When grain boundary diffusion of N along the Σ3(111)[11̄0] symmetric tilt boundary of fcc Rh is calculated with RPBE (remark: the same calculation in r2SCAN missed its lab check), the energy penalty for substitutional occupancy by N relative to its most stable state there is 0.76 eV and the energy difference between interstitial N and the most stable state of N there is 0.00 eV.